Simulation summary

HSE06 hybrid DFT predicts that CoPt₅Cu₄ (P4/mmm) has a net magnetic moment of 0.3 μB per atom.

HSEsol predicts that the (100) surface of KNaEuNbO5 (P4/nmm) (11.3 Å film) has a net magnetic moment of 0.7 μB per atom.

r2SCAN meta-GGA gives Cu2ZrF8 (I422) a net magnetic moment of 0.2 μB per atom.

DFT-LDA gives the (100) surface of Co2Ni (I4/mmm) (6.1 Å film) a net magnetic moment of 1.4 μB per atom.

HSE06 hybrid DFT gives the (10-10) surface of Fe2Mo (P63/mmc) (4.0 Å film) a net magnetic moment of 2.0 μB per atom.

r2SCAN+rVV10 predicts that Rb₂NaMnO₄ (P2₁/m) has a net magnetic moment of 0.2 μB per atom.

r2SCAN meta-GGA gives CoCu₅Pd₃ (Imm2) a net magnetic moment of 0.3 μB per atom.

DFT (PBEsol) predicts that a thin film exposing the (010) face of Fe₂Zr₃Si₄ (about 8 Å thick, orientation given in the ordered crystal's axes, with manganese in place of the outermost iron) has a net magnetic moment of 0.4 μB per atom.

DFT (PBEsol) predicts that a thin film exposing the (100) face of Fe₂CoPdNi₂ (about 11 Å thick, orientation given in the ordered crystal's axes, with gold in place of the outermost nickel) has a net magnetic moment of 1.4 μB per atom.

DFT (PBEsol) gives a thin film exposing the (001) face of FeCoNi (about 11 Å thick, orientation given in the ordered crystal's axes, with aluminum in place of the outermost iron) a net magnetic moment of 1.2 μB per atom.

DFT (PBEsol) predicts that the (001) surface of PuSi (Pnma) (5.6 Å film) has a net magnetic moment of 3.0 μB per atom.

HSE06 hybrid DFT predicts that a VSn₂(0001) slab (P6₂22) (t_film = 7.3 Å) has a net magnetic moment of 1.0 μB per atom.

HSE12s gives a thin film exposing the (001) face of FeF₂ (ca. 10 Å thick) (remark: not the ground state) a net magnetic moment of 1.3 μB per atom.

r2SCAN meta-GGA gives Co₈BC₃ (C2/m) a net magnetic moment of 0.5 μB per atom.

HSE06 hybrid DFT gives Ba₂UMnS₅O (I4mm) a net magnetic moment of 0.5 μB per atom.

rVV10 gives a two-dimensional (2D) nanosheet of VSe₂ (P6̄m2) (thickness of 4 layers) a net magnetic moment of 0.3 μB per atom.

HISS predicts that a BaCo₂F₆(112̄0) slab (P3̄1m) (t_film = 5.3 Å) has a net magnetic moment of 0.7 μB per atom.

HSE06 hybrid DFT gives a KGdS₂(112̄0) slab (R3̄m) (t_film = 8.1 Å) a net magnetic moment of 1.8 μB per atom.

DFT (PBEsol) predicts that Ta₃NbCo₈ (Imm2) has a net magnetic moment of 0.1 μB per atom.

r2SCAN meta-GGA predicts that the (110) surface of Fe2Pd3Au (P4/mmm) (7.7 Å film) has a net magnetic moment of 1.2 μB per atom.

SCAN gives Mn₂Ru₄SbAs (P4/mmm) a net magnetic moment of 1.0 μB per atom.

r2SCAN meta-GGA predicts that TiVO3 (P21/m) has a net magnetic moment of 0.1 μB per atom.

r2SCAN meta-GGA predicts that a Rb₂VF₂Cl₄(110) slab (C2/m) (t_film = 22.4 Å) has a net magnetic moment of 0.1 μB per atom.

LAK gives Mg₃MnSn₂Br₁₈ (P1̄) a net magnetic moment of 0.1 μB per atom.

r2SCAN+rVV10 predicts that an InMnF₃(100) slab (Ama2) (t_film = 6.1 Å) (remark: not the ground state) has a net magnetic moment of 1.0 μB per atom.

r2SCAN meta-GGA predicts that the (100) surface of RaMnSbF (P4/nmm) (6.7 Å film) (remark: not the ground state) has a net magnetic moment of 0.9 μB per atom.

r2SCAN meta-GGA gives RuCoCu₄Au₃ (Imm2) a net magnetic moment of 0.4 μB per atom.

HSE12 gives a NaNiO₂(100) slab (Pmmn) (t_film = 5.6 Å) a net magnetic moment of 0.5 μB per atom.

DFT (PBEsol) gives Cs₂OsCl₅Br (I4mm) a net magnetic moment of 0.2 μB per atom.

DFT (PBEsol) gives a V₃Cr₂Al₂(112̄0) slab (R3̄m) (t_film = 10.5 Å) a net magnetic moment of 0.2 μB per atom.

DFT-LDA gives the (10-10) surface of Mn3Sn (P63/mmc) (4.6 Å film) (remark: doubtful: the run may have ended in a false, metastable or unconverged electronic or spin state) a net magnetic moment of 0.0 μB per atom.

HSE06 hybrid DFT gives a Co₆BSn₂(111) slab (Fm3̄m) (t_film = 17.2 Å) a net magnetic moment of 1.1 μB per atom.